DFT results

Formula	Space group	Case	Theory	Shear modulus (Hill average) [GPa]	Young's modulus (Hill average) [GPa]	Elastic constant C11 [GPa]	Elastic constant C12 [GPa]	Elastic constant C44 [GPa]
spinel CdAl2O4	Fd-3m	at 4 GPa	WC	64.72	175.2	244.9	177.7	100.1